formula	case	theory	remark	result
Re at the Σ17 (530)[001] symmetric tilt grain boundary in bcc Mo	one solute atom per 0.87 nm²	r2SCAN	this method missed its lab check	lowest segregation energy, referenced to a substitutional site in bulk Mo (negative values favour segregation) -0.31 eV
Ni at the Mo/β-Si3N4 coincidence phase boundary, (110) plane of Mo against (0001) plane of β-Si3N4	Mo replaced by a solute atom 1.2 Å from the interface, coverage one solute per 1.05 nm², 15 and 2 surface cells matched, relative rotation 19.5°, Si3N4 strained 3.6% and 1.5%	r2SCAN	not checked against measurements; an idealized interface, with no sites tried inside the Si3N4	impurity segregation energy with respect to the substitutional position in bulk Mo (negative = attractive) -1.70 eV
Nb at the coincidence interface of Mo(001) with TiN(001)	substituting on the most compressed Mo site, one solute atom per 0.79 nm², matched at 8:9 surface cells, rotated by 45°, TiN strained by -0.7% and -0.7%	r2SCAN	not checked against measurements; an idealized interface, with no sites tried inside the TiN	impurity segregation energy with respect to the substitutional position in bulk Mo (negative = attractive) 0.28 eV